Lu4CNO2 (space group I4/mmm); r2SCAN; atomic volume: 13.3 Å³/atom
cubic ordered TiPtSn0.25Si0.75 (space group No. 215); LDA; atomic volume: 16.9 Å³/atom
orthorhombic Ti5Sn (space group No. 65); PET-OMAD-S (machine-learned potential) (remark: doubtful: it relaxed to a cell whose proportions differ from the given one's by over 8%); atomic volume: 17.2 Å³/atom
rhombohedral Hf2NbN2 (space group No. 160); PET-MAD-S 1.6 (machine-learned potential); atomic volume: 13.3 Å³/atom